r²SCAN predicts that NaNbS$_2$ (P6$_3$/mmc) has a Fröhlich energy-loss rate per hot electron of 0.401 eV/ps, an inverse polar-phonon emission rate of hot electrons of 50.6 fs, a hot-electron mass of 0.673 m0, a hot-hole energy loss rate via polar optical phonon emission of 0.415 eV/ps, a hot-hole polar optical phonon emission time of 49.4 fs and a m* of hot holes of 0.693 m0.